First-principles data

[DFT-LDA] BaSb3 (P2_1/c, #14), under 8 GPa: theoretical band gap = 0.00 eV
[r2SCAN meta-GGA] HgInGa4Se8 (P-42m, #111), under biaxial strain of +1% in the (001) plane: theoretical band gap = 0.00 eV
[HSEsol] CTe2 (carbon ditelluride) (Pa-3, #205): theoretical band gap = 1.75 eV
[GLLB-SC] SnGe3Se3Te (Pm, #6), [010]–[100] shear strain: +3.38%: theoretical band gap = 0.87 eV
[DFT (PBEsol)] In2GaAlN4 (Amm2), -0.5% uniaxial strain along [100]: theoretical band gap = 0.67 eV
[HSE06 hybrid DFT] ZrPd2Sb (P6_3/mmc, #194), same cell size and shape as ZrNi2Sb: theoretical band gap = 0.00 eV
[WC] ZrHfCu (I4mm, #107): theoretical band gap = 0.00 eV
[HISS] CH3F2NOS (P-1), +2% biaxial strain in the (100) plane: theoretical band gap = 7.88 eV
[SCAN0] wurtzite-kesterite Ag2ZnSiS4, -1.5% [010] uniaxial strain: theoretical band gap = 3.87 eV; vs measured: unstrained Ag2ZnSiS4 (Pc): optical gap 3.28 eV
[r2SCAN meta-GGA] Fe2Ru5Si (Pbam) (remark: not the ground state): theoretical band gap = 0.00 eV
[MS-PBEl] V2InC (P6_3/mmc, #194): theoretical band gap = 0.00 eV
[HSE06 hybrid DFT] KLaZr2O6 (P4/mmm, #123): theoretical band gap = 4.56 eV
[PBEsol+DMFT] Sr2LaFe3O9 (P-3m1, #164), under biaxial strain of +1% in the (0001) plane: theoretical band gap = 0.00 eV
[HSE06 hybrid DFT] ScZr2Au3Al3 (Amm2, #38), under biaxial strain of +1% in the (001) plane: theoretical band gap = 0.00 eV
[HSE06 hybrid DFT] HfTa2Co3Zn6 (Cmm2, #35), same cell size and shape as HfTa2Rh3Zn6: theoretical band gap = 0.00 eV
[HSEsol] Rh3Tl4 (R-3m): theoretical band gap = 0.00 eV
[DFT (PBEsol)] Ni2AgS4 (P2/m, #10), (001)-plane biaxial strain: -2.4%, cell clamped out of plane: theoretical band gap = 0.00 eV
[DFT (PBEsol)] Fe3NiSi4 (R3, #146): theoretical band gap = 0.00 eV
[HSE06 hybrid DFT] ScIn3C3 (P63/mmc), on the lattice of ScGa3C3: theoretical band gap = 1.39 eV
[HSE06+D3(BJ)] C7H13ClN2O5 (P2_1/c, #14), [001]–[010] shear strain: +1.2% (remark: doubtful: the cell isn't fully relaxed): theoretical band gap = 6.36 eV
[rev-vdW-DF2] HfClI3 (P63mc): theoretical band gap = 2.83 eV
[r2SCAN meta-GGA] Sr2PtAuGa12 (I4/mmm, #139): theoretical band gap = 0.00 eV
[optPBE-vdW] BaCeCo2O6 (P4/mmm, #123), under 4 GPa: theoretical band gap = 0.00 eV
[DFT-LDA] BaAuSeF (P4/nmm): theoretical band gap = 0.40 eV